Computed values

HfZrSi4 (Amm2) / DFT-PBE / formation energy: -0.61 eV per atom
rhenium ditelluride (R3m) / MACE-MPA-0 (machine-learned potential) (remark: doubtful: it includes the strain energy of another functional's geometry) / formation energy: 0.22 eV per atom
L11 CuPt / DFT-PBEsol (remark: doubtful: it includes the strain energy of another functional's geometry) / formation energy: -0.14 eV per atom
Ta2Ti2CN3 (Pmm2) / DFT-PBE / formation energy: -1.22 eV per atom
α-quartz germanium dioxide / DFT-r2SCAN (remark: doubtful: it includes the strain energy of another functional's geometry) / formation energy: -1.75 eV per atom; vs experiment: formation enthalpy = -551 kJ/mol (hexagonal, 298 K)
AlCu2Ni (R3m) / MACE-MPA-0 (machine-learned potential) / formation energy: -0.11 eV per atom
Sm8NiZn3 (P63mc) / DFT-PBE / formation energy: -0.22 eV per atom
lithium metaarsenite (P3m1) / PBE+D3(BJ) / formation energy: -1.41 eV per atom
Ruddlesden-Popper RuBa2O4 / SevenNet-l3i5 (machine-learned potential) / formation energy: -2.00 eV per atom
InTlHg4Sr2 (R-3m) / LAK (remark: doubtful: it includes the strain energy of another functional's geometry) / formation energy: -0.16 eV per atom
GeSi2N4 (Pm) / PET-OMat-S (machine-learned potential) / formation energy: -0.79 eV per atom
SnZrSr2O6 (Amm2) / vdW-DF (remark: doubtful: it includes the strain energy of another functional's geometry) / formation energy: -3.01 eV per atom
CaVS3 (P4mm) / DFT-PBEsol / formation energy: -1.16 eV per atom
Ni4FeMgO8 (F-43m) / PBE+U / formation energy: -1.45 eV per atom
ordered In0.5Ga0.5S (I222) / vdW-DF / formation energy: -0.73 eV per atom
Sn2CSi5 (Cmm2) / DFT-PBE / formation energy: 0.35 eV per atom